orthorhombic Zn2Cd3Se2Te3 [Imm2, no. 44]
functional: r2SCAN
enthalpy of formation: -0.62 eV/atom